Simulation summary

* FeBi2ScO6 [R3, No. 146], (0001) in-plane biaxial strain of +2%: LAK net spin moment 0.50 μB/atom
* Ga2AlPAs2 [P3m1], +1.5% biaxial strain in the (11-20) plane: SCAN orientationally averaged effective hole mass (harmonic average) 0.153 mₑ, elastic strain energy 5.373 meV per atom, ⟨σ∥⟩ (tension positive) 2.438 GPa
* Ga7CCl12 [R-3, No. 148]: DFT (PBE) electronic DOS in a window of about ±0.4 eV centered on the Fermi energy 0.152 states/eV per atom
* Na3Bi2 [C2/c]: DFT (PBEsol) average volume per atom 29.9 Å3/atom